## the gas-phase protolysis GaHF2 + H2 → GaH2F + HF
ωB97X-D3(BJ) results
r(Ga–F) of the reacting bond in the first reactant: 1.74 Å
Mayer bond index for the Ga-F bond that reacts in the first reactant: 1.01
Hirshfeld charge of Ga in the first reactant: 0.68 e
H-H bond length (reacting bond, second reactant): 0.76 Å
MBO(H–H) for the reacting bond in the second reactant: 1.00

## prereaction complex for the ligand exchange Ga(CH3)2F(g) + Al(CH3)3(g) → Ga(CH3)3(g) + Al(CH3)2F(g), S = 0
ωB97X-D3(BJ) results
r_Ga–F (bond cleaved in the reaction): 1.79 Å
Mayer bond order for the gallium–fluorine bond that undergoes cleavage in the reaction: 0.92
r_Al–C (bond cleaved in the reaction): 2.17 Å
Mayer bond order for the aluminum–carbon bond that undergoes cleavage in the reaction: 0.56
Ga-C bond distance (bond that forms during the reaction): 2.12 Å
Mayer bond order of the Ga–C bond formed in the reaction: 0.57

## bimolecular gas-phase exchange GaF3 + BBr3 → GaBrF2 + BBr2F
ωB97X-D3(BJ) results
r(Ga–F) of the reacting bond in the first reactant: 1.73 Å
Mayer bond index for the Ga-F bond that reacts in the first reactant: 1.06
Hirshfeld charge of Ga in the first reactant: 0.83 e
bond distance d(B–Br) (reactant 2, reacting bond): 1.89 Å
BO_Mayer(B–Br) of the reacting bond in reactant 2: 1.38
B Hirshfeld charge (reactant 2): 0.09 e